At the HSE06 level, W in an interstitial position in GaN (chemical potentials referenced to the elemental phases) (remark: a lower state may be missing; an unsure finite-size correction; a hybrid suits this metal reservoir poorly; not checked against measurements) shows a defect formation energy at the valence band maximum (q = +5) of 2.23 eV.
At the HSE06 level, the H–F complex (H_i–F_O) in monoclinic HfZrO4 in Pc (polar orthorhombic phase, Hf and Zr in alternate (001) planes, charge -1, spin 1/2, on the O site with 1 Hf and 2 Zr at a mean 2.11 Å, about C1 symmetry, nucleus: Zr with 6 O at 2.12 to 2.48 Å, 1 F at 2.15 Å and 1 H at 2.16 Å, with the most spin) (remark: hardly checked against measurements for such a metal; this charge is never the stable one; much of the isotropic part may be the PAW potential's error; the isotropic part is numerically unsure by about 3 MHz; the orbital term is left out, and may be large; the isotropic part lacks core polarization) shows an isotropic hyperfine parameter a for zirconium-91 of 24.8 MHz.